[r²SCAN] intermetallic NiAl (space group No. 221), suspended (111)-oriented film, 1.07 nm in thickness,, 13 atomic planes, Al termination on each side, ordered H adsorption on the top surface at 7.1 atoms nm⁻² (remark: not checked against measurements): [E(slab + n H) − E(slab) − (n/2) E(H₂)]/n without ZPE = -0.24 eV
[RPBE on r²SCAN geometries] iridium silicide IrSi (space group No. 62), slip on (101) with slip vector [010], interplanar spacing at the slip plane 1.69 Å, lattice parameters b < a < c (remark: not checked against measurements): unstable stacking fault energy γ_usf with relaxation only normal to the slip plane = 1305 mJ/m²
[harmonic transition-state theory on optB88-vdW//rev-vdW-DF2] decomposition of surface-bound CHNH₂ to surface-bound CNH₂ and hydrogen adatom on Ru(0001) (remark: the same calculation in rev-vdW-DF2 missed its lab check on barriers): base-10 logarithm of the forward reaction rate constant in s⁻¹ at 200 °C = 12.0, base-10 logarithm of the forward reaction rate constant in s⁻¹ at 300 °C = 12.3, base-10 logarithm of the forward reaction rate constant in s⁻¹ at 400 °C = 12.4, log10 of the reverse rate coefficient in s⁻¹ per surface site at 300 °C, for unit coverages of the reacting species = 6.6
[PBE0-D3(BJ)] gaseous AlMe2Cl(OH2): min. d(Al-C) (central atom–ligand) = 1.947 Å, maximum centre–ligand Al–C bond distance = 1.957 Å, Al-Cl bond distance, center to ligand = 2.173 Å, Al-O bond distance, center to ligand = 2.018 Å, central Al atomic charge from intrinsic atomic orbitals = 1.10 e, Q_Bader of the central Al = 2.37 e
[ωB97M-V without VV10//ωB97X-D3(BJ)] gaseous TiF(OH)3, name: fluorotrihydroxotitanium: electric dipole moment = 3.46 D
[HSE06 ΔSCF on r²SCAN+rVV10 geometries] amorphous Si2N2O with 1.7 NH2, 3.4 OH and 3.4 NH per nm², O atom (in C2H4O; bonded to C, and to Si of the surface) of reacted MeCHO (turned into C2H6NO (with NH2 from the slab, on Si)), coverage 0.85 per nm² (remark: not checked against measurements; one small patch, and a learned potential made the glass; the surface is metastable, as it has a lower form; other products may be lower): core-level O 1s binding-energy shift (relative to O bonded to C in gaseous MeCHO) = -1.28 eV
[r²SCAN+rVV10] a free-standing (001) film of 6 cation layers cut from polar orthorhombic (Pca21) ZrO2, polar axis c, at +1.5% biaxial strain, with 1 × (OH⁻ added on the positive face and H⁺ added on the negative face) per 27 Å² cell (remark: not checked against measurements): surface energy γ (mean of both faces, relative to the equally strained crystal and free H2O at 0 K) = 1.4 J/m², energy relative to the bulk monoclinic (P21/c) phase without strain and free H2O at 0 K = 453.7 meV per cation, ΔE_bulk of the parent crystal at the same strain vs. the strain-free m-phase (P21/c) = 55.2 meV per cation
[scalar-relativistic CCSD(T)] isolated neutral Al–Ga atom pair, lowest-lying state found, measured from the free-atom dissociation limit (remark: not checked against measurements): potential energy of interaction with the atoms 1.1 Å apart = 41.87 eV, potential energy of interaction with the atoms 1.2 Å apart = 28.43 eV, potential energy of interaction with the atoms 1.3 Å apart = 19.50 eV, potential energy of interaction with the atoms 1.4 Å apart = 13.30 eV, potential energy of interaction with the atoms 1.5 Å apart = 8.885 eV, potential energy of interaction with the atoms 1.6 Å apart = 5.637 eV
[r²SCAN] a-InGaZnO (In:Ga:Zn = 1:2:1), O atom (bonded to 2 In, 1 Ga and 1 Zn; 3.07 Å from the defect) at an O vacancy (charge +2; the missing O was bonded to 1 Ga and 3 Zn; nearest metals Zn at 2.2 Å, Zn at 2.4 Å, Ga at 2.7 Å, Zn at 2.9 Å and In at 3.5 Å) (remark: not checked against measurements; a learned potential made the glass; without the cell's charged background, about 0.2 eV higher per unit of positive charge; with the core hole its sign may differ): initial-state O 1s binding energy relative to the average for oxygen in the defect-free film = -0.07 eV, change in the atom's initial-state O 1s binding energy on introducing the defect = 0.20 eV
[PBEsol] ZrO₂ (polar orthorhombic, No. 29) doped with La and W on 6.25% and 3.12% of the cation sites respectively, zero pressure, one Zr₂₉La₂WO₆₄ SQS (remark: not checked against measurements): cell length a = 5.284 Å, lattice constant b = 5.091 Å, unit-cell edge c = 5.107 Å
[HSE06 on r²SCAN+rVV10 geometries] tetragonal (P42/nmc) Hf0.5Zr0.5O2 with Nb on 6.25% of the cation sites and N on 3.12% of the anion sites, stress-free, one quasi-random Hf15Zr15Nb2O62N2 cell (remark: not checked against measurements): ΔE_HOMO relative to the polar Pca2_1 phase, aligned at the anions = -0.10 eV, CBO with respect to the polar Pca21 phase, aligned at the anions = 0.15 eV
[r²SCAN ΔSCF on HSE06 geometries] SiO₂/Si(001), O atom (bonded to 2 Si at 1.62 to 1.63 Å with an angle of 128°; 2.9 Å from the defect's centre; 2.1 Å into the amorphous SiO2 from the interface) at an O dangling bond (backed by one Si) with F in place of the O (charge 0; 3.9 Å into the amorphous SiO2 from the interface) in a stack (remark: atoms' shifts narrowly missed their lab check; one small model of the interface): O 1s core-level shift relative to the same atom in the defect-free structure = -0.27 eV
[r²SCAN+rVV10] hexagonal wurtzite AlN with a cation-site Hf fraction of 4.17% and an anion-site C fraction of 4.17%, zero pressure, one Al₄₆Hf₂C₂N₄₆ SQS (remark: not checked against measurements): cell length a = 3.139 Å, unit-cell edge c = 4.960 Å
[r²SCAN on r²SCAN+rVV10 geometries] bare Si(100) p(2×2) surface with tilted dimers, O atom (bonded to C; O-C 1.15 Å; one of 2 alike) of intact adsorbed Co(CO)3(NO), at a coverage of 0.85/nm²: Bader effective charge of oxygen in the ground state = -1.14 e, peak-to-peak variation of the initial-state oxygen 1s shift among like atoms = 0.38 eV
[LAK on r²SCAN geometries] amorphous InGaZnO4 (cooled at 3 K/ps), O atom (bonded to 1 In and 2 Zn; 3.01 Å from the defect) at an O vacancy (charge 0; the missing O was bonded to 1 Ga and 2 Zn; nearest metals Zn at 1.5 Å, Ga at 1.7 Å, Zn at 1.9 Å, Zn at 3.2 Å and Zn at 3.5 Å) (remark: such values missed their lab check; a learned potential made the glass): ¹⁷O QCC (C_Q) = -2.70 MHz
[r²SCAN + T-matrix and Boltzmann transport] gallium nitride GaN, lithium substitutional on gallium (Li_Ga), defects of charge -2 at 1×10²⁰ cm⁻³, no scattering by free electrons or holes, mean over crystal directions (remark: this method missed its lab check on dopants that give free carriers; the defect's scattering is probably a little low): lattice thermal conductivity (LTC) at T = 200 K = 198 W/m·K, lattice thermal conductivity (LTC) at T = 400 K = 101 W/m·K, lattice thermal conductivity (LTC) at T = 600 K = 70.6 W/m·K
[CCSD(T)//ωB97X-D3(BJ)] removal of one fluorine atom from an isolated HfF₂Cl molecule to leave HfFCl (remark: not checked against measurements; spin-contaminated): bond cleavage energy at 0 K = 6.74 eV
[HSE06] m-HfO₂, palladium substitutional on hafnium (Pd_Hf) (remark: less sure for a partly filled d or f shell; a charge may not be stable; the host's gap may be too narrow): acceptor ionization energy (0/-) = 2.32 eV, (0/-) level's depth below the conduction band minimum = 3.37 eV, (-/2-) level relative to the valence band maximum = 2.46 eV, (-/2-) level's depth below the conduction band minimum = 3.22 eV
[PBEsol with spin–orbit coupling + Landauer transport] B at the Σ5 (210)[001] symmetric tilt grain boundary in fcc Ir, interstitial dopant, areal concentration 6.05×10¹⁸ m⁻² (remark: the same calculation in r2SCAN missed its lab check on pure metals' clean boundaries; the solute changed the boundary's structure; may not be converged): solute-induced increase in specific grain boundary resistance = 0.413 fΩ m², specific resistance (resistance × area) = 0.909 fΩ m², mean reflection coefficient for electrons = 64.0 %, conductance per area from the Landauer formula = 0.7041 ×10¹⁵ S/m²
[r²SCAN + T-matrix and Boltzmann transport] 4H-SiC (space group No. 186), magnesium substitutional on silicon (Mg_Si), 1×10²⁰ cm⁻³ defects of charge -2 on quasi-cubic Si sites of the 4H lattice, mean over crystal directions, ignoring scattering by free carriers (remark: this method missed its lab check on dopants that give free carriers): lattice thermal conductivity κ_L at room temperature in the mass-only approximation for defect scattering = 422 W/m·K
[rev-vdW-DF2//r²SCAN+rVV10] bare TiN(100) surface, tricarbonyl(trimethylenemethane)ruthenium adsorbed on a full inhibitor layer of methanethiol (bound by MeSH → CH3S* + ½ H2; 6.2 per nm²), less one molecule per cell,, 1.78 nm² supercell (remark: not checked against measurements): E_ads of the molecule (negative = bound) = -0.16 eV
[HISS] interstitial C near the interface of SiO2 on 4H-SiC(11-20), 0.9 Å into the amorphous SiO2 from interface 1, bonded to 1 C + 2 Si at charge +2, bonded to 1 C + 2 Si at charge -2 (remark: one site in one model; includes a wider rearrangement of the stack; the same calculation in HSE06 missed its lab check): ε(+1/0) − E_VBM, 4H-SiC = 1.43 eV
[r²SCAN] an extra Cl atom in amorphous Ti35Si22N43, mean over cells (remark: not checked against measurements; the chain of hops may not join up in DFT; a learned potential made the glass): zero-point correction to the activation energy of permeation (from Cl2 gas) = 0.02 eV
[scalar-relativistic r²SCAN] isolated neutral Mn–Ag atom pair, lowest-energy electronic state found: relative energy E_rel of the second-lowest vs. the lowest electronic configuration found at 0.7 Å = 0.86 eV, relative energy E_rel of the second-lowest vs. the lowest electronic configuration found at 0.9 Å = 0.92 eV, relative energy E_rel of the second-lowest vs. the lowest electronic configuration found at 1 Å = 0.57 eV, relative energy E_rel of the second-lowest vs. the lowest electronic configuration found at 1.1 Å = 0.11 eV, relative energy E_rel of the second-lowest vs. the lowest electronic configuration found at 1.2 Å = 0.22 eV, relative energy E_rel of the second-lowest vs. the lowest electronic configuration found at 1.3 Å = 0.68 eV
[RPBE ΔSCF on r²SCAN+rVV10 geometries] bare Mo(110), surface Mo atom (bonded to 10 Mo, and to C and Pt of the adsorbate; 0.1 Å above the adsorbate-free surface's top heavy atom; one of 2 alike) beside the adsorbed product of the step Pt(MeCp)Me3 → Pt(MeCp)Me2* + Me*, coverage 0.89 per nm² (remark: its lab check passed, but had no case like this; the product may have lower forms): Mo 3d5/2 core-level binding energy relative to E_F (calibrated against one experimental peak) = 227.87 eV, E_B(Mo 3d5/2) − E_B(substrate Mo 3d5/2) = -0.03 eV
[binary-encounter-Bethe (BEB) theory on Hartree-Fock orbitals with an ωB97M-V threshold] gaseous Al(NEt2)3, name: tris(diethylamido)aluminium (remark: not checked against measurements): peak electron-impact total ionization cross section (TICS) = 41.2 Å², electron energy at the peak of the ionisation cross section = 76 eV
[r²SCAN+rVV10] amorphous Si₃N₄ surface with 4.3 NH₂ nm⁻² and 4.3 NH nm⁻², reaction [C2H3O2]* + WCl5 → Cl* + [C2H3O2]WCl4 at a full inhibitor layer of acetic acid (bound by AcOH + NH2* → C2H3O2* + NH3; 4.3 per nm²), less one molecule per cell,, 1.16 nm² supercell (remark: one patch of a glass that a learned potential made; the slab has a lower form): Bader net atomic charge of the reacting Si at the saddle point = 3.00 e, Bader net atomic charge of the reacting O at the saddle point = -1.20 e, Bader net atomic charge of the reacting W at the saddle point = 2.40 e, Bader net atomic charge of the reacting Cl at the saddle point = -0.53 e
[PBEsol] polar orthorhombic (Pca21) ZrO₂ with Ga on 6.25% of the cation sites and compensating vacancies on 1.56% of the O sites, film orientation (001), +3% biaxial strain, Zr₃₀Ga₂O₆₃ simulation cell, one quasi-random structure (remark: not checked against measurements; the polar phase is strongly distorted): mean static relative permittivity at constant strain = 32.5, film k value (static, out-of-plane, fixed strain) = 35.9, average high-frequency dielectric constant ε_∞ = 5.41, static dielectric constant for E ∥ a (long axis), clamped cell = 23.4, static dielectric constant along b at fixed strain = 38.3, κ along the polar axis c (static, fixed strain) = 35.9
[ωB97M-V/SMD//B3LYP-D4] the second transition state in the aqueous cleavage of the Si-H bond of Si(SiH3)3-H (a cluster model of silicon) by water (helped by F⁻), 3 further explicit waters, etchant at 1 mol/L, associative path; at this point: Si-H breaks and H transfer: Si(central)–H(leaving) Wiberg index = 0.61, net atomic charge of the silicon centre from intrinsic atomic orbitals = 0.34 e, IAO atomic charge on the departing H atom = -0.32 e
[ωB97X-D3(BJ)] gas-phase ligand exchange Cu(acac)2 + SiH2Cl2 → CuH(acac) + SiHCl2OC(CH3)(CHC(CH3)(O)), acac: acetylacetonate: newly formed Cu–H bond distance in product 1 = 1.50 Å, Mayer's bond order for the new copper-hydrogen bond in the first-listed product = 0.94, Hirshfeld stockholder charge on the first product's copper atom = 0.52 e, newly formed Si–O bond distance in product 2 = 1.72 Å, Mayer bond order of the new Si-O bond in the second product = 1.53, partial atomic charge of silicon in the second product (Hirshfeld method) = 0.37 e
[r²SCAN] amorphous In-Ga oxide (In:Ga = 3:1), O atom (bonded to 3 In; 2.65 Å from the defect) at interstitial H (charge -1; as a hydroxyl; nearest metals In at 2.6 Å, In at 2.6 Å, In at 3.2 Å, Ga at 3.2 Å and In at 3.3 Å) (remark: not checked against measurements; a learned potential made the glass; it may ionize in a larger cell; metals trap two of the electrons, and in HSE06 such forms are almost never as stable as charge +1; without the cell's charged background, about 0.2 eV higher per unit of positive charge; with the core hole its sign may differ): initial-state O 1s binding energy relative to the average for oxygen in the defect-free film = -0.16 eV, change in the atom's initial-state O 1s binding energy on introducing the defect = -0.12 eV
[ωB97M-V without VV10//ωB97X-D3(BJ)] gaseous Pt(MeCp)Me3, name: trimethyl(methylcyclopentadienyl)platinum (remark: not checked against measurements): rotationally averaged electronic polarisability in the static limit = 21.7 Å^3